Simulation summary

| Compound | Case | Functional | Remark | Result |
|---|---|---|---|---|
| amorphous InGaZnO4 generated with a cooling rate of 270 K/ps | O atom (bonded to 2 In, 1 Ga and 1 Zn; to 1 In, 1 Ga and 1 Zn without the defect; 3.91 Å from the defect) at interstitial H (charge -1; as a hydroxyl; nearest metals Ga at 2.3 Å, Ga at 2.3 Å, Zn at 2.4 Å, Zn at 2.5 Å and In at 3.2 Å) | LAK on r2SCAN geometries | such values missed their lab check; a learned potential made the glass; metals trap two of the electrons, and in HSE06 such forms are almost never as stable as charge +1; includes a lasting rearrangement of the glass | ¹⁷O quadrupolar coupling constant C_Q 2.62 MHz |
| oxidative attack of aqueous HO2⁻ on the Ge–H bond of GeF3-H | 3 further explicit waters, etchant at 1 mol/L, an alternative to the lowest path found, multistep oxidation | PBE0-D3(BJ)/SMD//B3LYP-D4 | this method missed its lab check; rough, as a constrained structure stands in for a saddle; ωB97M-V's barriers for Ge and SiGe are far above those from measured etch rates | Gibbs free energy barrier at 25 °C (largest rise from the reactants or any preceding minimum) 112.1 kJ/mol |
| zincblende GaN with 41.7% Er cation substitution | stress-free, one quasi-random Ga28Er20N48 cell | DFT-PBEsol | the same calculation in HSE06 missed its lab check; 4f levels left out | theoretical bandgap energy (counting any defect levels) 1.61 eV |
| AlN | O–vacancy complex (O_N–V_Al), charge +1, spin 3/2, about Cs symmetry, nucleus: Al with 4 N at 1.87 to 1.89 Å, 1.89 Å from the atom with the most spin | DFT-HSE06 | a state with opposed spins is lower; the ground state is unsure; the isotropic part lacks core polarization | ²⁷Al Fermi contact coupling A_iso -9.69 MHz; ²⁷Al dipolar hyperfine coupling b (A∥ = a_iso + 2b) 0.36 MHz |
| gas-phase reaction HfCpCl3 + SiF(OH)(OSiH3)2 → Hf(OSiF(OSiH3)2)Cl3 + CpH | second reactant: a molecular model of a silanol beside a fluoride; surface modeled: silica | transition-state theory with Eckart tunneling on PBE0-D3(BJ)//ωB97X-D3(BJ) | not checked against measurements; another of the model's groups binds in the highest saddle, which may lie too low | log10 of the high-pressure-limit rate constant (cm³ molecule⁻¹ s⁻¹) at 100 °C -25.2; log10 of the high-pressure-limit rate constant (cm³ molecule⁻¹ s⁻¹) at 200 °C -23.8; log10 of the high-pressure-limit rate constant (cm³ molecule⁻¹ s⁻¹) at 300 °C -22.8; log10 of the high-pressure-limit rate constant (cm³ molecule⁻¹ s⁻¹) at 400 °C -22.0 |
| the gas-phase dissociative ionization e⁻ + RhI(CO)3 → RhI(CO)2 + CO⁺ + 2 e⁻ | - | PBE0-D3(BJ)//ωB97X-D3(BJ) | not checked against measurements | reaction threshold energy from thermochemistry at 0 K 15.50 eV |
| isolated neutral Nb–Nb diatomic system | lowest electronic state found, spin-unrestricted | scalar-relativistic r2SCAN | - | ⟨S²⟩ value at R = 0.7 Å 0.00; ⟨S²⟩ value at R = 0.8 Å 0.00; ⟨S²⟩ value at R = 0.9 Å 0.00; ⟨S²⟩ value at R = 1 Å 0.00; ⟨S²⟩ value at R = 1.1 Å 0.00; ⟨S²⟩ value at R = 1.2 Å 0.00 |
| amorphous multicomponent oxide with In, Ga and Zn cations in a mole ratio of 2:1:1 | hydroxyl's O at interstitial H (charge +1) | r2SCAN ΔSCF | a learned potential made the glass; some sites aren't minima in HSE06; some sites include a lasting rearrangement of the glass | 1σ width of the O 1s core-level shift (CLS) distribution for 27 sites 0.35 eV |
| the midpoint of the slip by 1/2[1-11] on (110) in a random bcc W0.667Ti0.333 alloy | without segregation | DFT-r2SCAN | this method probably overstates the magnetism; rough | expansion normal to the fault plane 0.17 Å |
| slab model of the orthorhombic Pca21 Hf0.5Zr0.5O2 (101) surface (free-standing, 8 cation layers) | polar axis c, Hf and Zr in alternate planes, with 1 × (F⁻ added on the positive face and O replaced by F on the negative face) per 37 Å² cell | r2SCAN+rVV10 | not checked against measurements | separation of cation layers 7 and 8 (layer 1 at the face with positive polarization charge) 1.653 Å |
| Si | interstitial Cr atom, charge +1, spin 5/2, about Td symmetry, nucleus: Si with 4 Si at 2.36 Å, 6.09 Å from the atom with the most spin, mean of 24 alike | DFT-HSE06 | the isotropic part lacks core polarization | ²⁹Si principal hyperfine coupling constant (smallest in magnitude) -0.39 MHz; ²⁹Si principal hyperfine coupling constant (intermediate in magnitude) -0.47 MHz; ²⁹Si A-tensor eigenvalue of greatest magnitude -0.78 MHz |
| amorphous In2O3 | O atom (bonded to 4 In; 2.81 Å from the defect) at an O vacancy holding two H (charge +2; as one H on metal and a hydroxyl; the missing O was bonded to 4 In; nearest metals In at 1.9 Å, In at 2.2 Å, In at 2.3 Å, In at 2.5 Å and In at 3.7 Å) | DFT-r2SCAN | such values missed their lab check; a learned potential made the glass | ¹⁷O quadrupolar coupling constant C_Q 2.12 MHz; ηQ 0.57 |
| reaction Ru(CH2CHCHCH2)(PhEt)* + O* → Ru(CH2CHCHCH)(PhEt)* + OH* on Ru(0001) | PhEt: ethylbenzene | rev-vdW-DF2 | this method puts whole depositions too far uphill | energy of reaction with all species adsorbed separately -0.13 eV |
| Gd:ZrO2 in the antipolar Pbca phase, 6.25 cation% Gd, with compensating V_O on 1.56% of O sites | clamped to the polar phase's (111) plane at +1% biaxial strain, in its own lowest orientation, one quasi-random Zr30Gd2O63 cell | DFT-r2SCAN | not checked against measurements; 4f levels left out | theoretical bandgap energy (counting any defect levels) 3.99 eV |
| the gas-phase dissociative ionization e⁻ + Ga(NMe3) → Ga⁺ + NMe3 + 2 e⁻ | - | PBE0-D3(BJ)//ωB97X-D3(BJ) | not checked against measurements | reaction threshold energy from thermochemistry at 0 K 6.59 eV |
| N-for-O substitution in amorphous In-Zn oxide with 1 In to every 3 Zn | at an O site originally bonded to Zn at 1.92 Å, Zn at 2.15 Å, In at 2.17 Å, In at 2.43 Å | DFT-r2SCAN | a learned potential made the glass; not checked against measurements, and a related check on crystals missed; one site in one model; includes a lasting rearrangement of the glass | incorporation energy of ½N2 into the O vacancy (initial charge 0, final charge -1, Fermi energy at the CBM, negative if exothermic) 0.63 eV; incorporation energy of ½N2 into the O vacancy (initial charge +2, final charge -1, Fermi energy at the CBM, negative if exothermic) 1.16 eV |